Computed values

compound; symmetry; functional; result
AlAsGaP(1 0 2); I2_12_12_1; DFT-r2SCAN; ionisation energy 5.59 eV
Ga2Te5; I4/m; DFT-r2SCAN; ΔE for the lowest-energy site swap of two unlike atoms 2.53 eV